Task: estimate the ωB97X-D3(BJ) result for gaseous IrCl2(NH2)⁻ (doublet, anion of: amidodichloroiridium).
Answer: q$_{Hirshfeld}$(Ir) -0.01 e, Hirshfeld partial charge on each chlorine atom -0.44 e, Hirshfeld charge of the amido ligand -0.11 e, Hirshfeld N$_α$ − N$_β$ for the Ir atom 0.79, Hirshfeld ρ$_s$ per Cl atom 0.00 and Hirshfeld spin population on the NH2 ligand 0.20

Task: estimate the r2SCAN on r2SCAN+rVV10 geometries result for a surface W atom (bonded to 10 W, and to S of the adsorbate; 0.1 Å above the adsorbate-free surface's top heavy atom; one of 2 alike) beside intact adsorbed EtSH on clean W(110) (adsorbed at an areal density of 0.88/nm²) (remark: at best metastable, as a reacted form is lower).
Answer: W Bader charge (ground state) 0.14 e and QTAIM charge of W in the presence of the core hole, including the hole's charge -0.45 e

Task: estimate the LAK result for cubic GaMg$_3$Ni$_2$ in No. 227 (structure optimized with r2SCAN).
Answer: ballistic conductance per unit area across the (001) plane 0.492 ×10¹⁵ S/m², ballistic conductance per unit area across the (110) plane 0.515 ×10¹⁵ S/m² and ballistic conductance per unit area across the (111) plane 0.491 ×10¹⁵ S/m²

Q: What does ωB97X-D3(BJ) give for gaseous MoO2Cl2⁺ (doublet, cation of: dichlorodioxomolybdenum)?
A: The zero-point energy E$_{ZP}$ is 0.233 eV, the lowest harmonic vibrational wavenumber is 133 cm-1 and the highest harmonic vibrational frequency is 1071 cm-1.

Task: estimate the HSE06 on r2SCAN+rVV10 geometries result for Sn-doped polar orthorhombic (Pca2_1) Hf$_{0.5}$Zr$_{0.5}$O$_2$ with Sn on 6.25% of the cation sites and uncompensated vacancies on 1.56% of the O sites (zero stress, one Hf$_{15}$Zr$_{15}$Sn$_2$O$_{63}$ SQS supercell, coherent switching path through the t-phase) (remark: not checked against measurements).
Answer: ferroelectric switching barrier 50.9 meV per formula unit

Q: What does LAK on r2SCAN geometries give for an In atom (bonded to 5 O at 2.05 to 2.32 Å) in amorphous mixed oxide of indium, gallium and zinc in the atomic proportions 1:3:2 (quenched structure 5, no defects) (remark: such values missed their lab check, which had only other elements; a learned potential made the glass)?
A: The indium-115 quadrupolar coupling C_Q is 251 MHz.

Task: estimate the optB88-vdW//rev-vdW-DF2 result for adsorbed TiBr on N/Ti-terminated TiN(100) (remark: the same calculation in rev-vdW-DF2 missed its lab check).
Answer: formation energy w.r.t. Ti(s) + HBr(g) + H$_2$(g) -0.84 eV

Task: estimate the r2SCAN result for a Ga atom (bonded to 4 O; 3.76 Å from the defect) at interstitial H (charge -1; as a hydroxyl; nearest metals Ga at 2.5 Å, In at 2.5 Å, Ga at 2.6 Å, Ga at 3.0 Å and Ga at 3.0 Å) in amorphous mixed oxide of indium, gallium and zinc in the atomic proportions 2:3:1 (remark: not checked against measurements; a learned potential made the glass; it may ionize in a larger cell; metals trap two of the electrons, and in HSE06 such forms are almost never as stable as charge +1; without the cell's charged background, about 0.2 eV higher per unit of positive charge; with the core hole its sign may differ).
Answer: initial-state gallium 1s core-electron binding energy minus its mean value in the film without defects -0.12 eV and initial-state gallium 1s core-electron binding energy minus that of the same atom without the defect 0.02 eV

Q: What does harmonic transition-state theory on optB88-vdW//rev-vdW-DF2 give for the reaction CoCp(CO)2* → CoCp(CO)* + CO* on Si-terminated CoSi2(111) (remark: the same calculation in rev-vdW-DF2 missed its lab check on barriers)?
A: The log10(k$_1$/s⁻¹), forward step, T = 200 °C is 3.9, the log10(k$_1$/s⁻¹), forward step, T = 300 °C is 5.5, the log10(k$_1$/s⁻¹), forward step, T = 400 °C is 6.6, the log10 k$_b$ (s⁻¹ per site, unit coverages) at 300 °C is -2.6 and the base-10 logarithm of the reactive sticking coefficient at 300 °C is -1.8.

Task: estimate the rev-vdW-DF2 result for the surface reaction NH$_3$* → NH$_2$* + H* on the Ni-terminated δ-Ni$_2$Si(100) surface (axes b < a < c) (remark: this method missed its lab check).
Answer: transition-state energy relative to the adsorbed reactant 1.46 eV and apparent activation barrier, referenced to the gas-phase reactant 0.23 eV

Task: estimate the RPBE on rescaled rev-vdW-DF2 geometries result for a single Mg-for-Mo substitution 3.1 Å under the terminating Si plane of tetragonal MoSi$_2$(112) (remark: the same calculation in rev-vdW-DF2 missed its lab check on pure metals; a host atom moved far off its site).
Answer: Mg_Mo defect formation energy with chemical potentials from solid Mg and solid Mo 2.58 eV and E$_{segr}$ from a like site at 5.0 Å depth to this site (negative if exothermic) -0.35 eV

Q: What does r2SCAN give for La-substituted wurtzite AlN (25% cation-site substitution) (0 GPa, one Al$_{36}$La$_{12}$N$_{48}$ quasirandom supercell, lowest of the unconstrained ferroelectric switching paths found, 48 formula units) (remark: not checked against measurements)?
A: The ferroelectric switching barrier is 48.7 meV per formula unit.

Q: What does HSE06 on r2SCAN+rVV10 geometries give for tetragonal (P42/nmc) ZrO2 with Sn on 37.5% of the cation sites (stress-free, one quasi-random Zr20Sn12O64 cell) (remark: the same calculation in r2SCAN+rVV10 missed its lab check; the monoclinic phase is strongly distorted)?
A: The total energy relative to monoclinic is 67.8 meV per formula unit.

Task: estimate the rev-vdW-DF2//r2SCAN+rVV10 result for the reaction N-H* + MoOF4 → N-MoOF3* + HF on beta-Si$_3$N$_4$ (0001) with 6.0 OH and 6.0 NH groups per nm² (surface cell area 1.50 nm²) (remark: r2SCAN+rVV10 missed its lab check on barriers; a lower path may exist; the slab has a lower form).
Answer: ΔE$_{TS}$ (vs. separated reactants) 1.39 eV

Q: What does CCSD(T)//ωB97X-D3(BJ) give for the gas-phase dissociative electron attachment e⁻ + Ph → C6H4⁻ (SMILES c1ccccc#1) + H (parent molecule: phenyl radical) (remark: not checked against measurements)?
A: The thermochemical threshold E$_{th}$(0 K) is 2.88 eV.

Q: What does unimolecular rate theory on r2SCAN-D4//PBE0-D3(BJ) give for gaseous CFCOH (10 Pa in N$_2$ carrier gas at 100 Pa) (remark: the same calculation in ωB97M-V missed its lab check on main-group rates; faster routes may be missing)?
A: The upper-limit log10 k$_{tot}$ (k$_{tot}$ in s⁻¹), single-step unimolecular dissociation, all channels, 100 °C is -18.4, the upper-limit log10 k$_{tot}$ (k$_{tot}$ in s⁻¹), single-step unimolecular dissociation, all channels, 200 °C is -11.9, the upper-limit log10 k$_{tot}$ (k$_{tot}$ in s⁻¹), single-step unimolecular dissociation, all channels, 300 °C is -7.8, the upper-limit log10 k$_{tot}$ (k$_{tot}$ in s⁻¹), single-step unimolecular dissociation, all channels, 400 °C is -4.9 and the temperature at which the upper bound on the total single-step unimolecular decomposition rate constant reaches 0.01 s⁻¹ is 550 °C.

Q: What does ωB97M-V//ωB97X-D3(BJ) give for gaseous Nb(OH)2⁻ (triplet, anion of: dihydroxoniobium) (remark: the singlet is spin-contaminated, so the true gap is probably about twice this)?
A: The S–T gap E$_{singlet}$ − E$_{triplet}$ (without ZPVE) is 0.39 eV.

Q: What does scalar-relativistic LDA give for a single gas-phase pair of neutral Li and Ta atoms (lowest-lying state found, central collision (b = 0), energy in the centre-of-mass frame) (remark: not checked against measurements; lacks spin-orbit coupling, which matters here)?
A: The turning-point distance for a collision energy of 1 eV is 1.704 angstrom, the turning-point distance for a collision energy of 3 eV is 1.475 angstrom, the turning-point distance for a collision energy of 10 eV is 1.212 angstrom, the turning-point distance for a collision energy of 30 eV is 0.985 angstrom and the turning-point distance for a collision energy of 100 eV is 0.735 angstrom.

Q: What does r2SCAN+rVV10//rev-vdW-DF2 give for Al(N(CH$_3$)$_2$)F$_2$(ad) dissociation to AlF$_2$(ad) + N(CH$_3$)$_2$(ad) over Al$_3$Ti(110) (Al termination) (remark: this method puts whole depositions too far uphill)?
A: The energy of reaction with all species adsorbed separately is 0.45 eV.

Q: What does PBEsol on r2SCAN+rVV10 geometries give for a free-standing (111) film of 5 cation layers cut from polar orthorhombic (Pca21) HfO2 (polar axis c, in-plane lattice relaxed, with areas as cut, bare) (remark: not checked against measurements)?
A: The bulk energy difference ΔE, parent phase minus monoclinic (P21/c) phase is 60.0 meV per cation and the vacuum level difference between the polar faces (positive minus negative) is -2.18 eV.

Q: What does PBE0-D3(BJ) give for the gas-phase reaction MoO2(NMe2)2 → MoO2H(NMe2) + MeN=CH2 (remark: not checked against measurements)?
A: The reaction enthalpy ΔH$_r$ at T = 298 K is 181.4 kJ/mol and the ΔrS(298 K, 1 bar) is 175 J/(mol K).

Task: estimate the PBE0-D3(BJ)//ωB97X-D3(BJ) result for H atom elimination from MnH(CO)2 upon gas-phase electron capture to leave the Mn(CO)2⁻ anion (remark: not checked against measurements; a ground state's spin is unsure).
Answer: thermochemical threshold E$_{th}$(0 K) 1.56 eV

Task: estimate the B2GP-PLYP-D3(BJ)//ωB97X-D3(BJ) result for gaseous Ni(OH)(Me-amd) (name: (N,N'-dimethylacetamidinato)(hydroxo)nickel) (remark: not checked against measurements; the double hybrid and the other functionals disagree; spin-contaminated; an electronic state is unsure).
Answer: EA_v -0.35 eV, adiabatic EA 0.11 eV and anion VDE 0.39 eV

Q: What does ωB97M-V//ωB97X-D3(BJ) give for the gas-phase electron-impact dissociative ionization e + SbI$_3$ → SbI$_2$⁺ + I + 2e (remark: not checked against measurements)?
A: The thermochemical threshold E$_{th}$(0 K) is 9.82 eV.